First-principles data

BH3* dissociation to BH2* + H* on Cl/Ir(111) with 7.8 Cl atoms/nm², cell cross-section 1.03 nm^2 by harmonic transition-state theory on r2SCAN+rVV10//rev-vdW-DF2 (remark: the same calculation in rev-vdW-DF2 missed its lab check on clean surfaces' barriers; the layer rearranges into a higher form than its reference, and a lower one may exist; the search may have missed a lower arrangement of the layer; the saddle is mainly another motion than the bond's breaking; further bonds break past the saddle) -> log10(k_f/s⁻¹) at 200 °C 11.4, log10(k_f/s⁻¹) at 300 °C 11.7, log10(k_f/s⁻¹) at 400 °C 11.9